Simulation summary

[LAK on r2SCAN geometries] low-density amorphous structure of InGaZnO4 at 5.24 grams per cubic centimetre, O atom (bonded to 1 In, 1 Ga and 1 Zn at 1.87 to 2.06 Å), melt-quench model no. 5, without defects (remark: such values missed their lab check; a learned potential made the glass): ¹⁷O QCC (C_Q) = 4.74 MHz